First-principles data

## bare Ru(0001) slab, reaction Ir(MeCp)(chd) → Ir(chd)* + MeCp* (Ir(MeCp)(chd) = (1,3-cyclohexadiene)(methylcyclopentadienyl)iridium), 1.01 nm² cell, gas at 10 Pa
transition-state theory on r2SCAN+rVV10 results
remark: this method missed its lab check on sticking probabilities; a higher saddle may lie on the way; crowded by its periodic images; the adsorbed molecule has a nearly broken bond
E_a(from adsorbed state, 250 °C) in the Arrhenius rate law: 0.43 eV
log₁₀ of the Arrhenius prefactor for the surface reaction starting from the adsorbed state, in s⁻¹, at 250 °C: 14.2
log10 of the surface reaction rate constant relative to the adsorbed state, k in s⁻¹, T = 250 °C: 10.1